DFT results

compound & space group & case & functional & remark & mean electron effective mass [electron masses] \\
\hline
Mg2GeSiO6 & R3, no. 146 & - & LDA & - & 0.41 \\
GaB2N2P & P3m1, no. 156 & - & PBE & - & 0.33 \\
Sn3GeSi2N8 & Imm2, no. 44 & +2.25% [001]/[010] shear strain & PBEsol & - & 0.18 \\
zirconium(IV) selenide & - & 2D sheet & LDA & doubtful: the gap is so narrow that the bands may be inverted & 0.31 \\
Ge3SiO8 & C2/m, no. 12 & uniaxial ε_[001] = +2%, ε⊥ = 0 & r2SCAN & - & 0.30 \\
cubic perovskite rubidium trifluorocadmate & - & - & SCAN & - & 0.44 \\
manganese zinc oxide (MnZnO3) & R32, no. 155 & biaxially strained by -1.5% in the (0001) plane & LDA & - & 2.97 \\
magnesium cadmium oxide (Mg5CdO6) & C2/m, no. 12 & biaxially strained by +1.5% in the (001) plane & LDA & - & 0.31 \\
arsenopyrite iron arsenide sulfide & - & biaxially strained by -1.5% in the (100) plane & PBE & doubtful & 2.36 \\
germanium carbide & R-3m, no. 166 & under 6 GPa & GFN1-xTB (tight binding) & doubtful: it relaxed to a cell whose proportions differ from the given one's by over 8% & 0.35 \\
Mo4SSe7 & Pm, no. 6 & -2.4% [100] uniaxial strain & GFN1-xTB (tight binding) & doubtful: it relaxed to a cell whose proportions differ from the given one's by over 8% & 1.12 \\
Ge6SSe2Te3 & C2/m & at 1.5 GPa & PBE & doubtful: the gap is so narrow that the bands may be inverted & 0.09 \\
defect chalcopyrite ZnGa2S4 & I-4 & +1% uniaxial strain along [100], other dimensions held & PBEsol & - & 0.22 \\
yttrium scandium gallium nitride (Y3Sc2GaN6) & P3m1, no. 156 & biaxially strained by +1.6% in the (11-20) plane, cell otherwise fixed & PBEsol & doubtful: the gap is so narrow that the bands may be inverted & 0.24 \\
potassium scandium silver sulfide (KSc2AgS4) & P2/m, no. 10 & - & PBEsol & - & 0.68 \\
InGa4N5 & Imm2 & - & LDA & - & 0.13 \\